Simulation summary

* Ta(NH3)F5* → TaF5* + NH3* on the N-terminated ε-TaN(10-11) surface: rev-vdW-DF2 (remark: this method missed its lab check) forward barrier Ea,fwd, referenced to the adsorbed reactant 0.87 eV
* reaction HCOOH* → HCO* + OH* on Rh(111) precovered with 2.5 Me-amd per nm², 1.57 nm² cell, Me-amd: N,N'-dimethylacetamidinate: rev-vdW-DF2 (remark: this method missed its lab check on clean surfaces' barriers; the barrier may be too high, as the path starts above the reactants' lowest state) forward barrier Ea,fwd, referenced to the adsorbed reactant 0.55 eV, reverse activation barrier from the separately adsorbed products 0.62 eV
* the reaction Al(EtCp)Cl* → Al(EtCp)* + Cl* on Al-terminated NiAl(100): rev-vdW-DF2 (remark: this method missed its lab check; an adsorbate's ring lies on the surface, and has nearly left its metal) forward barrier Ea,fwd, referenced to the adsorbed reactant 0.40 eV
* the reaction CH2* → CH* + H* on Co/Si-terminated CoSi2(110): RPBE//rev-vdW-DF2 (remark: a much lower path may exist) forward barrier Ea,fwd, referenced to the adsorbed reactant 1.30 eV
* N2O* dissociating to NO* + N* on Ru(0001) at 1.9 chd/nm², 1.59 nm² cell, chd: 1,3-cyclohexadiene: rev-vdW-DF2 (remark: this method missed its lab check on clean surfaces' barriers) forward barrier Ea,fwd, referenced to the adsorbed reactant 0.21 eV, reverse activation barrier from the separately adsorbed products 2.12 eV, Ea,app (from the gas-phase reactant) -1.39 eV
* the reaction AlH2(N(CH3)2)* → AlH(N(CH3)2)* + H* on Al/Cu-terminated θ-CuAl2(101): rev-vdW-DF2 (remark: this method missed its lab check) forward barrier Ea,fwd, referenced to the adsorbed reactant 0.37 eV, Ea,app (from the gas-phase reactant) -1.62 eV
* reaction Mo((CH3)3CN)2(N(CH3)2)2* → Mo((CH3)3CN)2(CH3NCH2)(N(CH3)2)* + H* on Si-terminated tetragonal MoSi2(112) precovered with 2.4 N(CH3)2 per nm², 1.65 nm² cell: optB88-vdW//rev-vdW-DF2 (remark: the same calculation in rev-vdW-DF2 missed its lab check on clean surfaces' barriers) forward barrier Ea,fwd, referenced to the adsorbed reactant 1.76 eV, Ea,app (from the gas-phase reactant) -0.71 eV
* the reaction Al(CH3)2Cl* → Al(CH3)2* + Cl* on Al-terminated Al3Ta(110) precovered with 15.1 F per nm², 1.4 nm² cell: rev-vdW-DF2 (remark: this method missed its lab check on clean surfaces' barriers; the surface itself rearranges; the layer rearranges into a lower form than its reference; the layer has a lower arrangement that the search missed; counts from the reactant's rearranged layer; the search may have missed a lower arrangement of the layer; may include a further rebuilding of the surface) forward barrier Ea,fwd, referenced to the adsorbed reactant 0.05 eV
* the reaction CH3CCH* → CH2CCH* + H* on Ir(100): optB88-vdW//rev-vdW-DF2 (remark: the same calculation in rev-vdW-DF2 missed its lab check) forward barrier Ea,fwd, referenced to the adsorbed reactant 0.72 eV, Ea,app (from the gas-phase reactant) -2.84 eV
* reaction Co(iPr-amd)2* → Co(CH3CH(CH2)NC(CH3)NCH(CH3)CH3)(iPr-amd)* + H* on Co/Si-terminated CoSi(100) precovered with 5.1 Cl per nm², 1.56 nm² cell, iPr-amd: N,N'-diisopropylacetamidinate: rev-vdW-DF2 (remark: this method missed its lab check on clean surfaces' barriers; includes a transfer of charge that depends on the cell, and is probably overstated; the surface itself rearranges; the layer rearranges into a higher form than its reference, and a lower one may exist) forward barrier Ea,fwd, referenced to the adsorbed reactant 1.34 eV
* the reaction SiF3I* → SiF2I* + F* on Si-terminated HfSi(210) (axes b < c < a): r²SCAN+rVV10//rev-vdW-DF2 (remark: the same calculation in rev-vdW-DF2 missed its lab check; only an estimate, as no saddle converged) forward barrier Ea,fwd, referenced to the adsorbed reactant 0.47 eV, Ea,app (from the gas-phase reactant) -0.28 eV
* reaction TaCl* → Ta* + Cl* on Si-terminated TaSi2(10-12) precovered with 5.2 Cl per nm², 1.53 nm² cell: RPBE//rev-vdW-DF2 (remark: the layer rearranges into a higher form than its reference, and a lower one may exist; the barrier may be too high, as the path starts above the reactants' lowest state; the saddle has no imaginary mode on a rigid slab; the surface itself rearranges; the barrier may be too low, as DFT didn't follow the whole path) forward barrier Ea,fwd, referenced to the adsorbed reactant 3.90 eV